First-principles data

Calculations on ErRuSi (Pnma) with r²SCAN yield a ΔH_f of -0.91 eV/atom.